r²SCAN+D3(BJ) run on NaBaAgSnS4 in I-4, #82, at 2 GPa finished: volume = 24.2 Å³ per atom
r²SCAN run on AgCuAsO4 in I-4, #82, +4.5% shear strain between [100] and [001] (remark: without LO-TO splitting) finished: highest phonon wavenumber at q = 0 (without LO–TO splitting) = 792 1/cm
PBEsol run on CrSnO2 in P63/mmc, #194, -0.75% biaxial strain in the (11-20) plane finished: volume = 13.0 Å³ per atom
r²SCAN-L run on Cs3RbPb4Br12 in Pm (remark: doubtful: it includes the strain energy of another functional's geometry) finished: enthalpy of mixing ΔH_mix from the Pnma end members CsPbBr3 and RbPbBr3 = 0.201 meV atom⁻¹
PBEsol run on Sr2MgWO6 in P-1 finished: crystal density = 6.499 g/cm3, mean distance to the closest neighbouring atom = 2.063 Å, a-axis lattice constant = 5.547 Å, b-axis length = 5.547 Å, unit cell dimension c = 5.587 Å, mean distance between the tungsten site and the 6 closest atoms = 1.919 Å
r²SCAN run on Ag4Au4SeS3 in Cm, #8 finished: formation enthalpy = -0.10 eV per atom
r²SCAN+D3(BJ) run on HfSnS4 in P3m1, #156 finished: lowest q = 0 optical phonon frequency ν_opt (minus sign if imaginary) = 21.98 1/cm
HSE06 run on Li2BaHfO4 in I-42m, #121, on the lattice of Li2BaTiO4 (remark: without LO-TO splitting) finished: highest phonon wavenumber at q = 0 (without LO–TO splitting) = 714 1/cm
RPA@r²SCAN run on HfRuIrAl in F-43m finished: formation enthalpy = -1.00 eV per atom
PBEsol run on La2CuC in Immm, #71 finished: bulk modulus K = 41 GPa
PBEsol run on Na3Sr3AsSb2 in P-62m, #189, at 6 GPa finished: lowest q = 0 optical phonon frequency ν_opt (minus sign if imaginary) = 99.27 1/cm
PBEsol run on CaCd2Zn2Te5 in R3m, #160, +0.75% uniaxial strain along [0001] finished: volume = 33.1 Å³ per atom
HSE06 run on Ru3Pt2Ni in P4/mmm, #123, +1.5% biaxial strain in the (100) plane finished: calculated bandgap = 0.00 eV
PBEsol+D3(BJ) run on RbGeO6I in P312, #149 finished: lowest q = 0 optical phonon frequency ν_opt (minus sign if imaginary) = 77.92 1/cm, average ε_∞ = 3.140, n_avg (long-wavelength limit, mean over directions) = 1.772, refractive index difference n_e − n_o = -0.262
PBEsol run on Mn2OSe in P3m1, #156, at 1 GPa finished: lowest q = 0 optical phonon frequency ν_opt (minus sign if imaginary) = 164.1 1/cm
PBEsol run on B3P2Bi in P3m1, #156 finished: volume = 14.2 Å³ per atom